First-principles data

With DFT-HSE06, we obtain for a Pb-for-Si substitution (Pb_Si) in thortveitite-type Sc2Si2O7 (1 of 6 replaced) an average distance from the dopant site to its 4 nearest neighbors of 2.038 Å and a volume change per atom of 4.395 %. With DFT-r2SCAN, we obtain for Ga substituting for Cu (site 1 of 2) in kesterite Cu2ZnGeS4 (I-4) (1 in 8) (remark: doubtful: two programs disagree under PBEsol) an average distance from the dopant site to its 4 nearest neighbors of 2.309 Å. With DFT-r2SCAN, we obtain for a Na-for-Mo substitution (Na_Mo) in La2MoO6 (I4_1/acd) (1 of 4 replaced) an average distance from the dopant site to its 4 nearest neighbors of 2.295 Å and a volume change per atom of 0.130 %. Calculations on a K-for-Mo substitution (K_Mo) in scheelite-type CaMoO4 (1 of 8 replaced) with DFT-PBEsol yield an average distance from the dopant site to its 4 nearest neighbors of 2.524 Å and a volume change per atom of 2.354 %. With DFT-r2SCAN, we obtain for an Ir-for-Zn substitution (Ir_Zn) in ZnTe (1 of 16 replaced) (remark: doubtful: two programs disagree under PBEsol) an average distance from the dopant site to its 4 nearest neighbors of 2.623 Å. With DFT-r2SCAN, we obtain for F substituting for S (site 1 of 3) in Sr2Hf3S8 (C2/m) (1 in 16) (remark: doubtful: the cells may differ in a second way, such as a distortion that only some of them made, so their differences needn't come from the stated change) an average distance from the dopant site to its 4 nearest neighbors of 2.657 Å. With r2SCAN+rVV10, we obtain for a vanadium-for-Te substitution in TeO2 (C2/c) (1 of 8 replaced) an average distance from the dopant site to its 4 nearest neighbors of 1.845 Å and a volume change per atom of -1.787 %. With DFT-r2SCAN, we obtain for Au substituting for Si in Zn2SiO4 (I-42d) (1 in 4) (remark: doubtful) an average distance from the dopant site to its 4 nearest neighbors of 2.016 Å. Calculations on In substituting for Sn (4-fold site) in Ru3Sn7 (Im-3m) (3.57% In) with DFT-r2SCAN (remark: doubtful: the k-mesh, or the interpolation on it, may be too coarse) yield an average distance from the dopant site to its 4 nearest neighbors of 2.796 Å and a volume change per atom of 0.274 %. With DFT-HSE06, we obtain for W substituting for Mo (4-fold site) in Ag2Mo2O7 (P-1) (1 in 8) an average distance from the dopant site to its 4 nearest neighbors of 1.835 Å and a volume change per atom of -0.100 %. Calculations on Pb substituting for Cu in CuBC4N4 (P-43m) (1 in 4) with DFT-PBEsol yield an average distance from the dopant site to its 4 nearest neighbors of 2.528 Å and a volume change per atom of 5.401 %. Calculations on a Sc-for-Cu substitution (Sc_Cu) in CuInTe2 (I-42d) (1 of 8 replaced) with DFT-r2SCAN yield an average distance from the dopant site to its 4 nearest neighbors of 2.795 Å and a volume change per atom of 3.505 %. With DFT-r2SCAN, we obtain for a Bi-for-Cu substitution (Bi_Cu) in Ba2CuO3 (Immm) (20% Bi doping) (remark: doubtful: the cells may differ in a second way, such as a distortion that only some of them made, so their differences needn't come from the stated change) an average distance from the dopant site to its 4 nearest neighbors of 2.320 Å and a volume change per atom of 3.370 %. With DFT-r2SCAN, we obtain for a Ga-for-Cd substitution (Ga_Cd) (site 6 of 7) in ordered Mg0.125Cd0.875S0.125Se0.875 (P3m1) (1 of 21 replaced) (remark: doubtful: the k-mesh, or the interpolation on it, may be too coarse) an average distance from the dopant site to its 4 nearest neighbors of 2.542 Å. Calculations on a Si-for-Cu substitution (Si_Cu) in T′-phase La2CuO4 (1 of 5 replaced) with DFT-PBEsol yield an average distance from the dopant site to its 4 nearest neighbors of 1.637 Å and a volume change per atom of 6.659 %. Calculations on Rh substituting for Ga (site 2 of 2) in hexagonal Ga2S3 (P61) (1 in 12) with DFT-HSE06 (remark: doubtful: two programs disagree under PBEsol) yield an average distance from the dopant site to its 4 nearest neighbors of 2.371 Å. Calculations on a Si-for-N substitution (Si_N) in AgH4WNS4 (I-4) (1 of 4 replaced) with r2SCAN+D3(BJ) yield an average distance from the dopant site to its 4 nearest neighbors of 1.473 Å and a volume change per atom of 3.148 %. Calculations on an Al-for-vanadium substitution (Al_V) in palmierite-type Sr3V2O8 (12.5% Al doping) with DFT-r2SCAN (remark: doubtful: the cell's symmetry or starting geometry may have kept it from a lower structure) yield an average distance from the dopant site to its 4 nearest neighbors of 1.736 Å. Calculations on a Li-for-Mo substitution (Li_Mo) in alpha-MoO3 (Pnma) (25% Li doping) with r2SCAN+rVV10 yield an average distance from the dopant site to its 4 nearest neighbors of 1.990 Å and a volume change per atom of 2.936 %. With DFT-r2SCAN, we obtain for a Ga-for-Zn substitution (Ga_Zn) (site 1 of 3) in ordered Hg0.4Zn0.6Se (Cm) (1 of 9 replaced) (remark: doubtful: the k-mesh, or the interpolation on it, may be too coarse) an average distance from the dopant site to its 4 nearest neighbors of 2.532 Å. Calculations on a Zn-for-Ga substitution (Zn_Ga) in SC16 GaAs (1 of 16 replaced) with DFT-r2SCAN (remark: doubtful: the k-mesh, or the interpolation on it, may be too coarse) yield an average distance from the dopant site to its 4 nearest neighbors of 2.478 Å. With DFT-PBEsol, we obtain for an In-for-Cd substitution (In_Cd) in chalcopyrite CdSnAs2 (I-42d) (1 of 8 replaced) an average distance from the dopant site to its 4 nearest neighbors of 2.669 Å and a volume change per atom of 0.810 %. With DFT-r2SCAN, we obtain for a Pb-for-Ag substitution (Pb_Ag) in YbAg2Si2 (I4/mmm) (1 of 10 replaced) an average distance from the dopant site to its 4 nearest neighbors of 2.760 Å and a volume change per atom of 3.051 %. Calculations on an Ag-for-Ge substitution (Ag_Ge) in α-cristobalite GeO2 (P4_12_12) (1 of 8 replaced) with DFT-r2SCAN yield an average distance from the dopant site to its 4 nearest neighbors of 1.958 Å and a volume change per atom of 5.062 %. Calculations on a Si-for-Cu substitution (Si_Cu) in infinite-layer SrCuO2 (P4/mmm) (1 of 8 replaced) with DFT-r2SCAN yield an average distance from the dopant site to its 4 nearest neighbors of 1.617 Å and a volume change per atom of 4.254 %. Calculations on Ga substituting for Hg in HgZn4S4Se (R3m) (1 in 4) with DFT-r2SCAN (remark: doubtful: the k-mesh, or the interpolation on it, may be too coarse) yield an average distance from the dopant site to its 4 nearest neighbors of 2.437 Å. With DFT-HSE06, we obtain for Cu substituting for Al in Ca4Al6O13 (I-43m) (1 in 12) an average distance from the dopant site to its 4 nearest neighbors of 1.812 Å and a volume change per atom of -3.715 %. Calculations on a Bi-for-Ge substitution (Bi_Ge) (site 2 of 3) in wollastonite-type CaGeO3 (1 of 6 replaced) with DFT-HSE06 yield an average distance from the dopant site to its 4 nearest neighbors of 2.118 Å and a volume change per atom of 0.301 %. Calculations on a Cl-for-Te substitution (Cl_Te) (site 1 of 7) in Cd4Hg3Te7 (Cm) (1 of 21 replaced) with DFT-r2SCAN (remark: doubtful: a label or description may not fit the structure that was computed) yield an average distance from the dopant site to its 4 nearest neighbors of 3.023 Å. Calculations on a Sb-for-P substitution (Sb_P) in CsVP2S7 (C2) (1 of 6 replaced) with DFT-HSE06 yield an average distance from the dopant site to its 4 nearest neighbors of 2.496 Å and a volume change per atom of 3.319 %. With DFT-r2SCAN, we obtain for a Pb-for-Cu substitution (Pb_Cu) in LaCuZr2N4 (P2_1/m) (1 of 4 replaced) (remark: doubtful: a label or description may not fit the structure that was computed) an average distance from the dopant site to its 4 nearest neighbors of 2.490 Å. With DFT-PBEsol, we obtain for Zn substituting for In in In2AlTe4 (I-42m) (1 in 8) an average distance from the dopant site to its 4 nearest neighbors of 2.646 Å and a volume change per atom of 0.119 %.